DFT results

beta-silicon nitride (P63/m, No. 176), selenium-on-nitrogen substitution, N site at Wyckoff 2c (3-fold axis), q = +1, without phonon–carrier scattering, defect density 1e20 cm⁻³, orientational average; r²SCAN + T-matrix and Boltzmann transport (remark: this method missed its lab check on dopants that give free carriers; the defect's scattering is probably a little low; this method makes the pure crystal's conductivity far too high); additional thermal resistivity at 300 K: 6.7 m K/kW